At the HSE06 level, a (0001)-oriented surface of TiMo2 (space group P-3m1) (8.3 Å slab) shows a work function of 3.7 eV.
According to PBEsol, a (110)-oriented surface of PdNi2Al3 (space group P4/mmm) (10.3 Å slab) has a work function of 4.8 eV.
According to r2SCAN+SOC, the (100) surface of SrAgAl2Si (space group Imm2) (6.3 Å film) has a work function of 3.8 eV.
According to HSE06, a (10-10)-oriented surface of hexagonal cobaltous sulfide (14.3 Å slab) has a work function of 5.2 eV. Experiment gives CoS (P63/mmc) a work function of 4.21 eV (powder, UPS).
At the SCAN+rVV10 level, the (010) surface of Ba2MgAl2As4 (space group C2/m) (6.1 Å film) (remark: doubtful: the cell's symmetry or starting geometry may have kept it from a lower structure) shows a work function of 3.4 eV.
At the LDA level, a (100)-oriented surface of RuZn3 (space group I4/mmm) (7.4 Å slab) shows a work function of 4.1 eV.
At the r2SCAN level, a film, in (110) orientation, of EuIn4 (thickness ≈ 9 Å, Mg substituted for the outermost In) shows a work function of 3.3 eV.
According to PBEsol, a (11-20) film of Fe3CoNi (about 7 Å thick, with Al for the outermost Fe) has a work function of 4.3 eV.
At the r2SCAN level, the (101) surface of Ti4VGa3 (space group I4/mcm) (11.0 Å film) (remark: doubtful) shows a work function of 3.9 eV.
At the r2SCAN+rVV10 level, the (0001) surface of Ba3MnN3 (space group P63/m) (5.4 Å film) shows a work function of 2.4 eV.
According to LDA, a (100)-oriented surface of Mg5In (space group Amm2) (9.7 Å slab) has a work function of 3.7 eV.
At the PBEsol level, a film, in (11-20) orientation, of CaLaPd4Ga2 (thickness ≈ 9 Å, Sr substituted for the outermost Ca) shows a work function of 3.4 eV.
According to r2SCAN, a (101)-oriented surface of U3Si (triuranium silicide) (space group I4/mcm) (9.7 Å slab) has a work function of 3.5 eV.
At the r2SCAN+rVV10 level, a (11-20)-oriented surface of AuCoO2 (space group R-3m) (10.0 Å slab) shows a work function of 4.9 eV.
At the r2SCAN level, a (100)-oriented surface of Zr2WSi2 (space group P4/mbm) (6.7 Å slab) shows a work function of 3.9 eV.
According to r2SCAN+rVV10, a (110)-oriented surface of La2Fe2P2N (space group C2/m) (3.5 Å slab) has a work function of 2.6 eV.
At the r2SCAN level, a (10-10)-oriented surface of C14 YRu2 (4.5 Å slab) shows a work function of 3.1 eV.
At the HSE06 level, the (100) surface of Sr3BiS4 (space group I4/mmm) (9.0 Å film) (remark: doubtful) shows a work function of 2.6 eV.
According to rVV10, a (001)-oriented surface of Np2Se5 (space group P42/nmc) (15.5 Å slab) has a work function of 4.5 eV.
At the HSE06 level, a (10-10)-oriented surface of TaWN (space group P31m) (13.5 Å slab) shows a work function of 4.3 eV.
According to r2SCAN, a (100)-oriented surface of SrAu3Si2 (space group C2/m) (14.6 Å slab) has a work function of 3.7 eV.
At the PBEsol level, a (100)-oriented surface of Sc3FeC4 (space group Immm) (5.0 Å slab) shows a work function of 3.8 eV.
According to HSE06, a (100)-oriented surface of MgNiIn (space group Pnma) (8.5 Å slab) has a work function of 4.1 eV.
According to r2SCAN+D3(BJ)-ATM, a (101)-oriented surface of Y3ScAg2 (space group P4/mmm) (13.6 Å slab) has a work function of 3.4 eV.